DFT results

formula, symmetry, functional, valence-band spin splitting Δv [meV], valence-band linear Rashba/Dresselhaus spin-splitting coefficient [eV Å], conduction-band spin splitting Δc [meV], linear spin-splitting coefficient of the conduction band [eV Å]
C9H7ClN2, "P-1, triclinic", r2SCAN with spin–orbit coupling, 0.00, 0.00, 0.00, 0.00